Calculated properties

Ir(111), with a quarter layer of O in fcc hollows (2×2), surface Ir atom (bonded to 9 Ir, and to Mo of the adsorbate; 1.3 Å below the adsorbate-free surface's top heavy atom) beside reacted MoCl5 (split into Cl4Mo (on Ir and O) and Cl (on Ir)), coverage 0.98 per nm²
functional: PBEsol ΔSCF on r2SCAN+rVV10 geometries
remark: its lab check passed, but had no case like this; other products may be lower
binding energy of the Ir 4f7/2 photoemission line (zero at the Fermi level, calibrated using one measured line): 60.63 eV
Ir 4f7/2 binding energy shift relative to the substrate peak: -0.18 eV

SiH3SiH2SiH2 adsorbed on Si-terminated IrSi(011) (axes b < a < c) precovered with 4.4 PF3 per nm², simulation cell of 1.57 nm² in the surface plane
functional: rev-vdW-DF2
adsorbate net charge from Bader charge analysis: 0.81 e
adsorption-induced work function change: -0.21 eV
highest harmonic vibrational frequency of the adsorbate: 2288 1/cm

RhF6 adsorbed on Al/Rh-terminated RhAl(110) precovered with 15.8 Rh per nm², 1.01 nm² cell
functional: optB88-vdW//rev-vdW-DF2
remark: the same calculation in rev-vdW-DF2 missed its lab check on clean surfaces; the surface itself rearranges; the program warned about an electronic state; an adsorbed state may be short-lived; it may split as it lands; the clean surface was searched harder than the layer
E_ads − E_ads(clean surface), positive if weaker: 1.27 eV

m-HfO2, Sr(Hf)–S(O) center, charge -1, spin 1/2, on the O site with 3 Hf at a mean 2.08 Å, about C1 symmetry, nucleus: Hf with 6 O at 2.02 to 2.21 Å and 1 S at 2.49 Å, 2.49 Å from the atom with the most spin
functional: DFT-HSE06
remark: this charge is never the stable one
local spin population from Voronoi analysis: 0.001 electrons
d-orbital spin population in the atom's PAW sphere: -0.001 electrons

N at a subsurface interstitial site of the Al-terminated γ-phase TiAl(110) surface, indices of the four-atom cell, 1.5 N atoms/nm², most stable site 2.15 to 5 Å deep
functional: BEEF-vdW on rescaled rev-vdW-DF2 geometries
remark: the same calculation in rev-vdW-DF2 missed its lab check on pure metals
absorption energy of N relative to NH3(g) − 3/2 H2(g) (negative = exothermic): -0.95 eV
energy relative to adsorbed N: 0.08 eV

protolysis reaction RuCl4(g) + (CH3)2NNH2(g) → Ru(CH3N(CH3)NH)Cl3(g) + HCl(g)
functional: r2SCAN-D4//ωB97X-D3(BJ)
remark: the same calculation in ωB97M-V missed its lab check on transition metals' reaction enthalpies; a ground state's spin is unsure
reaction enthalpy ΔH_r (298 K): -60.1 kJ mol⁻¹

a-InGaZnO4 at a surface coverage of 6.9 OH/nm², reaction O-H* + W(NtBu)2(NMe2)2 → O-W(NtBu)2(NMe2)* + HNMe2 (first ligand exchange), periodic cell with a 1.16 nm² cross section
functional: rev-vdW-DF2//r2SCAN+rVV10
remark: r2SCAN+rVV10 missed its lab check on barriers; crowded by its periodic images; one patch of a glass that a learned potential made
activation energy E_a measured from the adsorbed state: 0.08 eV
saddle-point energy relative to the reactant asymptote: -1.05 eV
activation barrier for the reverse reaction, starting from the adsorbed products: 0.61 eV

bare GaN(10-10), O atom (bonded to C, and to Ga of the surface) of intact adsorbed W(CO)6, coverage 1.01 per nm²
functional: r2SCAN on r2SCAN+rVV10 geometries
remark: at best metastable, as a reacted form is lower
O Bader charge (ground state): -1.23 e
final-state Bader charge of O, including the core-hole charge: -0.75 e
increase in the adsorbate's Bader electron population with the core hole (an overestimate of the charge transfer): 0.36

surface obtained by adding 2.2 Cl atoms per nm² to bare Al(110), recoil ejection of Cl from the surface, outward normal impulse on an outermost chlorine atom bound to 1 surface aluminum atom, recoil energy 5.266 eV, one trajectory in a 0.90 nm² simulation cell at 0 K
functional: r2SCAN molecular dynamics
upward displacement of the Cl atom at 9.96 fs: 0.52 angstrom
upward displacement of the Cl atom at 21.62 fs: 1.05 angstrom
upward displacement of the Cl atom at 35.15 fs: 1.58 angstrom
upward displacement of the Cl atom at 48.12 fs: 2.03 angstrom
upward displacement of the Cl atom at 65.86 fs: 2.56 angstrom
upward displacement of the Cl atom at 82.27 fs: 3.01 angstrom

Pca2₁ ZrO2 with Ge on 6.25% and Sn on 6.25% of the cation sites, zero stress, single Zr28Ge2Sn2O64 SQS, single domain, axis 1 ∥ long axis, axis 3 ∥ P (fluorite reference)
functional: DFT-r2SCAN
remark: not checked against measurements; the polar phase is strongly distorted
effective piezoelectric coefficient d33,f of a clamped film along c: -8.87 pm/V

bixbyite In2O3 (space group Ia-3), Ga on In's site next to Ga on In's site, charge +1, spin 1/2, on the In site with 6 O at a mean 2.18 Å and the In site with 6 O at a mean 2.19 Å, about C1 symmetry, nucleus: In with 6 O at 2.13 to 2.27 Å, 4.78 Å from the atom with the most spin
functional: DD-PBE0 on HSE06 geometries
local spin population from Voronoi analysis: 0.000 electrons

substitutional O on the site of a threefold N with three Ga neighbours, near the interface between Al2SiO5 and GaN(0001), at a depth of 1.3 Å in GaN, measured from interface 2 between its N face (000-1) and Al2SiO5
functional: HISS
remark: one site in one model; shallow levels aren't counted
stable charge state for E_F from E_V to E_C in GaN: 0.00 e

In-Ga-Zn oxide (amorphous, 2:1:2 metal atomic ratio), O atom (bonded to 2 In, 1 Ga and 1 Zn; 3.80 Å from the defect) at an O vacancy with one H 2.9 Å away (charge -1; as H on metal; the missing O was bonded to 2 Ga and 1 Zn; the metals nearest to the vacant site are In at 2.1 Å, In at 2.1 Å, Zn at 2.2 Å, Zn at 3.3 Å and Ga at 3.4 Å)
functional: HSE06 on r2SCAN geometries
remark: such values missed their lab check; a learned potential made the glass; it may ionize in a larger cell; metals trap two of the electrons, and in HSE06 such forms are almost never as stable as charge +1; includes a lasting rearrangement of the glass
¹⁷O quadrupolar coupling constant C_Q: -1.16 MHz

alpha-Al2O3 (space group R-3c), O(i)–Si(Al) center, charge 0, spin 1/2, about C1 symmetry, nucleus: Al with 6 O at 1.83 to 2.03 Å, 1.85 Å from the atom with the most spin
functional: DFT-HSE06
remark: this charge is never the stable one; the isotropic part lacks core polarization
aluminum-27 A-tensor principal value closest to zero: -11.8 MHz
intermediate-magnitude principal value of the ²⁷Al hyperfine tensor: -13.8 MHz
largest-magnitude principal value of the ²⁷Al hyperfine tensor: -14.4 MHz

gaseous MoO(acac)2, name: bis(acetylacetonato)oxomolybdenum
functional: binary-encounter-Bethe (BEB) theory on G0W0 levels//ωB97X-D3(BJ)
remark: not checked against measurements
electron-impact TICS at 8 eV: 0.521 Å²
electron-impact TICS at 10 eV: 1.34 Å²
electron-impact TICS at 12 eV: 2.78 Å²
electron-impact TICS at 15 eV: 6.27 Å²
electron-impact TICS at 20 eV: 14.4 Å²
electron-impact TICS at 30 eV: 26.4 Å²

gas-phase dissociative electron attachment e⁻ + GaMePh → GaPh + CH3⁻
functional: CCSD(T)//ωB97X-D3(BJ)
remark: not checked against measurements
thermochemical onset at 0 K: 1.33 eV

Ta(CH3)3Cl2* → Ta(CH3)2Cl2* + CH3* on Si/TaSi2(10-12) (Si-terminated substrate, 11.8 added Si/nm²), simulation cell of 1.53 nm² in the surface plane
functional: harmonic transition-state theory on RPBE//rev-vdW-DF2
remark: the surface itself rearranges; no saddle, as the path falls straight to the products; may be too fast, as any rise to the separated fragments isn't counted; further bonds break past the saddle
log10 of the reactive uptake coefficient per gas-surface collision at T = 300 °C: -14.0

In-Ga-Zn oxide (amorphous, 10:1:1 metal atomic ratio), O atom (bonded to 3 In and 1 Ga; 3.13 Å from the defect) at interstitial H (charge -1; as H on metal; nearest metals In at 1.9 Å, In at 2.2 Å, Ga at 2.9 Å, Zn at 2.9 Å and In at 3.1 Å)
functional: LAK on r2SCAN geometries
remark: such values missed their lab check; a learned potential made the glass; usually not the lowest form at this charge
¹⁷O quadrupolar coupling constant C_Q: -3.54 MHz

excess Rh atom in non-crystalline ZrO2, net charge +1, mean of per-cell minimum-energy sites
functional: DFT-r2SCAN
remark: this method missed its lab check; a learned potential made the glass
nearest-neighbour distance from Rh: 2.03 angstrom

CH3CH2OH(ads) → CH3CHOH(ads) + H(ads) on Ru(0001) with 0.6 nm⁻² of preadsorbed para-cymene, 1.59 nm² cell, cymene: p-cymene
functional: optB88-vdW//rev-vdW-DF2
remark: the same calculation in rev-vdW-DF2 missed its lab check on clean surfaces' barriers
activation energy (E_a) relative to the adsorbed reactant state: 0.76 eV
E_a,rev (from separately adsorbed products): 0.82 eV

zinc interstitial in amorphous SiOCN with 11% hydrogen, net charge +1, Fermi energy at midgap, cell average over ground-state sites
functional: HSE06 on r2SCAN geometries
remark: not checked against measurements; the glass is a bond-switching model
solution energy relative to a free Zn atom: 0.93 eV

BN (space group F-43m), Si(B)–C(N) center, charge +1, spin 1/2, about C3v symmetry, nucleus: Si with 3 N at 1.69 Å and 1 C at 1.74 Å, part of the defect, 1.74 Å from the atom with the most spin
functional: PBEsol on HSE06 geometries
remark: probably depends on the cell's size
local spin population from Voronoi analysis: 0.038 electrons

hydroxylated hexagonal La2O3(0001) with a surface OH concentration of 10.0 × 10¹⁴ cm⁻², Al atom (in C2H6AlO; bonded to O and C, and to 2 O of the surface) of the adsorbed product of the step O-AlEt2* + H2O → O-AlEt(OH)* + C2H6 (earlier: AlEt3 monomer binds at O-H and loses Et as C2H6), θ = 0.83 nm⁻²
functional: HSE06 ΔSCF on r2SCAN+rVV10 geometries
remark: its lab check passed, but had no case like this; one of several forms of this termination; the surface is metastable, as it has a lower form; its calibration, in a metal, may not carry over; the product may have lower forms; a little less sure, as it converged slowly
Al 2p3/2 core-level binding energy (CLBE, from the surface's pre-adsorption vacuum level, aligned to one measured peak): 76.88 eV

a-Y2O3/a-SiO2 interface with a nearby oxygen vacancy, site with 2 Si and 1 Y neighbors in amorphous SiO2, 0.2 Å away from interface 1
functional: HISS
remark: one site in one model; not converged with the cell's size; the same calculation in HSE06 missed its lab check
thermodynamic charge-state transition energy (+2/0) measured from the valence band top of amorphous Y2O3: 1.79 eV